DFT results

Calculations on barium chromium manganese oxide (Ba<sub>3</sub>CrMnO<sub>6</sub>) in R-3c with r²SCAN yield a net magnetic moment μ of 0.64 μB/atom.
Calculations on mercury barium cobalt oxide (HgBa<sub>2</sub>CoO<sub>4</sub>) in P4/mmm with GGA-PBEsol yield a net magnetic moment μ of 0.22 μB/atom.
Calculations on lanthanum iron sulfide (LaFeS<sub>3</sub>) in R3m (at 4.5 GPa) with GGA-PBE yield a net magnetic moment μ of 0.00 μB/atom.
With AM05, we obtain for Mn2PdZn in P4/mmm (+1.2% biaxial strain in the (001) plane) (remark: not the ground state) a net magnetic moment μ of 1.94 μB/atom.
With AM05, we obtain for CoCu intermetallic in P3m1 (-0.5% biaxial strain in the (0001) plane) a net magnetic moment μ of 0.80 μB/atom.
Experiment gives Fe (Im-3m) a saturation moment per atom of 2.217 μB. With GGA-PBEsol, we obtain for elemental iron in Im-3m a net magnetic moment μ of 2.18 μB/atom.
With AM05, we obtain for rock-salt vanadium(II) oxide (+3% biaxial strain in the (110) plane) a net magnetic moment μ of 0.00 μB/atom.
With GGA-PBE, we obtain for MnCoSSe in P-6m2 (remark: doubtful) a net magnetic moment μ of 0.84 μB/atom.